First-principles data

formula; space group; system; theory; remark; result
ScZr9In2; P4/mmm; Sn substituting for In, 1 in 4; HSE06; -; D(E) averaged from about 0.4 eV below to about 0.4 eV above EF 0.844 states/eV per atom
tetragonal Co2Cu2Al3; #107; neutral Co-on-Cu antisite defect (next to 5 Al, 5 Co and 4 Cu), periodic cell with 35 atoms; r2SCAN; -; "D(E) averaged from about 0.4 eV below to about 0.4 eV above EF 0.478 states/eV per atom; electron spin polarization in an energy window around EF -24.59 %; total spin moment per cell 8.441 μ_B; maximum spin magnetic moment on a single atom 1.638 μ_B"
orthorhombic Nb4Al3; #65; Zn at the Al position, 1 out of 12; r2SCAN+SOC; -; D(E) averaged from about 0.4 eV below to about 0.4 eV above EF 0.727 states/eV per atom
Zr2MoCu; Fm-3m; V substituting for Mo, 1 in 8; PBEsol; -; "D(E) averaged from about 0.4 eV below to about 0.4 eV above EF 0.764 states/eV per atom; electron spin polarization in an energy window around EF -2.38 %; maximum spin magnetic moment on a single atom 0.764 μ_B"
monoclinic Sr5Ga2; #15; -; HSE06; -; D(E) averaged from about 0.4 eV below to about 0.4 eV above EF 0.767 states/eV per atom
TiMn2Al; Fm-3m; Sn substituting for Al, 1 in 8; WC; -; "D(E) averaged from about 0.4 eV below to about 0.4 eV above EF 0.725 states/eV per atom; electron spin polarization in an energy window around EF -77.33 %; total spin moment per cell 22.65 μ_B; maximum spin magnetic moment on a single atom 1.694 μ_B"
monoclinic MgLaCu2Si2; #12; neutral Mg-on-Si antisite defect, periodic cell with 24 atoms; r2SCAN; -; D(E) averaged from about 0.4 eV below to about 0.4 eV above EF 0.318 states/eV per atom
orthorhombic Sr5Pd2Ag; #69; neutral Ag vacancy, periodic cell with 32 atoms; r2SCAN; -; D(E) averaged from about 0.4 eV below to about 0.4 eV above EF 0.593 states/eV per atom
tetragonal Y2Pd3Ga4Al; #115; neutral Ga vacancy (site 1 of 3), periodic cell with 30 atoms; MS-B86bl; -; D(E) averaged from about 0.4 eV below to about 0.4 eV above EF 0.459 states/eV per atom
tetragonal Pt2CuAl2; #127; neutral Cu vacancy, periodic cell with 30 atoms; PBEsol; -; D(E) averaged from about 0.4 eV below to about 0.4 eV above EF 0.245 states/eV per atom
WSnS2Se2; -; Te at the Se position (2-fold site) in a sheet, doped with 25% tellurium; r2SCAN; -; D(E) averaged from about 0.4 eV below to about 0.4 eV above EF 0.371 states/eV per atom
TaFeRhZn; F-43m; -; PBEsol; -; D(E) averaged from about 0.4 eV below to about 0.4 eV above EF 0.318 states/eV per atom
Sr3Pd4Sn7; P-1; Au substituting for Pd (5-fold site), 1 in 8; r2SCAN; -; D(E) averaged from about 0.4 eV below to about 0.4 eV above EF 0.419 states/eV per atom
TaNbPt4; Cmmm; -; HSE06; -; D(E) averaged from about 0.4 eV below to about 0.4 eV above EF 0.312 states/eV per atom
RhCu2; P-3m1; -; r2SCAN+rVV10; -; D(E) averaged from about 0.4 eV below to about 0.4 eV above EF 0.727 states/eV per atom
Zr2GaSe3S; C2/m; -; BLYP; -; D(E) averaged from about 0.4 eV below to about 0.4 eV above EF 0.348 states/eV per atom
orthorhombic Mg2Au; #62; -; WC; -; D(E) averaged from about 0.4 eV below to about 0.4 eV above EF 0.326 states/eV per atom
AuCu5Sn3Bi3; P3m1; neutral Sn-on-Cu antisite (site 5 of 5), 36-atom cell; vdW-DF-C09; -; D(E) averaged from about 0.4 eV below to about 0.4 eV above EF 0.376 states/eV per atom
gamma-Nb4N3; -; Cl at the N position (site 1 of 2), 1 out of 15; r2SCAN+SOC; -; D(E) averaged from about 0.4 eV below to about 0.4 eV above EF 0.386 states/eV per atom
Ca2Zn3InGa4; P-4m2; neutral Ga-on-Zn antisite (8-fold site), 30-atom cell; PBEsol; doubtful: it relaxed to a cell whose proportions differ from the given one's by over 8%; D(E) averaged from about 0.4 eV below to about 0.4 eV above EF 0.287 states/eV per atom
Zn6InGa8; R-3; -; r2SCAN; doubtful; D(E) averaged from about 0.4 eV below to about 0.4 eV above EF 0.339 states/eV per atom
monoclinic NiPdPt2Bi4; #10; -; BEEF-vdW; -; D(E) averaged from about 0.4 eV below to about 0.4 eV above EF 0.523 states/eV per atom
trigonal Ti3TaGa2N2; #156; -; HSE06; -; D(E) averaged from about 0.4 eV below to about 0.4 eV above EF 0.339 states/eV per atom
monoclinic Pd2Au8Ag; #12; -; r2SCAN; -; D(E) averaged from about 0.4 eV below to about 0.4 eV above EF 0.296 states/eV per atom
hexagonal Y6NiGe2; #189; -; r2SCAN; -; "D(E) averaged from about 0.4 eV below to about 0.4 eV above EF 1.183 states/eV per atom; shear modulus (VRH average) 24.87 GPa; Young's modulus (Voigt–Reuss–Hill average) 66.02 GPa; C11 92.19 GPa; C12 62.68 GPa; C13 46.57 GPa"
tetragonal Cu3AlTe4; #121; -; BEEF-vdW; -; D(E) averaged from about 0.4 eV below to about 0.4 eV above EF 0.605 states/eV per atom
V3InC2; P63/mmc; -; HSE06; -; D(E) averaged from about 0.4 eV below to about 0.4 eV above EF 0.442 states/eV per atom
SnGe5Si8; R3m; -; GFN1-xTB (tight binding); -; D(E) averaged from about 0.4 eV below to about 0.4 eV above EF 0.101 states/eV per atom
cubic NbIrCu4; #216; -; r2SCAN; -; D(E) averaged from about 0.4 eV below to about 0.4 eV above EF 0.322 states/eV per atom
cubic Ti4Cu2O; #227; Zr at the Ti position (6-fold site), 1 out of 16; r2SCAN; -; "D(E) averaged from about 0.4 eV below to about 0.4 eV above EF 0.623 states/eV per atom; electron spin polarization in an energy window around EF -19.90 %; total spin moment per cell 8.524 μ_B; maximum spin magnetic moment on a single atom 0.418 μ_B"
6R-TaSe2; -; Br at the Se position (site 1 of 4), 1 out of 16; HSE06+D3(BJ); doubtful: the cells may differ in a second way, such as a distortion that only some of them made, so their differences needn't come from the stated change; D(E) averaged from about 0.4 eV below to about 0.4 eV above EF 0.426 states/eV per atom
Nb2WMo; P4/mmm; neutral Nb vacancy, 32-atom cell; rev-vdW-DF2; -; D(E) averaged from about 0.4 eV below to about 0.4 eV above EF 0.755 states/eV per atom